Computed values

Compound, Space group, System, Theory, Result
MgPtO3, R-3, temperature: 300, r2SCAN, lattice thermal conductivity along c at 300 K by the Boltzmann equation in r2SCAN 13.71 W/(m K)
tetragonal Ag₂CdGeS₄, No. 121, -, r2SCAN, shear modulus 16 GPa; Young's modulus 45 GPa
trigonal LaCu₂BS₄, No. 152, -, r2SCAN, shear modulus 49 GPa; Young's modulus 125 GPa
orthorhombic YCuSi₂, No. 63, (170) face, r2SCAN+rVV10, surface energy 1.37 J/m²
Nb4Sn, Cmmm, -, r2SCAN, density 8.68 g/cm³; energy above competing phases 58 meV/atom; cohesive energy 5.89 eV/atom; states at Fermi level 0.93 per eV per atom
orthorhombic Ti₃Ge, No. 63, -, r2SCAN, bulk modulus 131 GPa
orthorhombic HfTaWGe, No. 63, -, r2SCAN, formation energy -0.42 eV per atom
rhombohedral TlCuO, No. 167, -, r2SCAN+U, net magnetic moment 0.00 μB per atom